Compound & Case & Functional & Metastable transition level ε(1-/2-) measured from the VBM [eV] \\
\hline
monoclinic HfO2 & Ba-Si pair (Ba_Hf–Si_Hf) & r²SCAN & 1.22 \\